Computed values

amorphous-phase Ru80P20, spin-unpolarized, bonds defined by d ≤ r_cov(A) + r_cov(B) + 0.45 Å
functional: r²SCAN
remark: a learned potential made the glass
mean P-Ru distance: 2.45 Å
mean Ru-Ru distance: 2.78 Å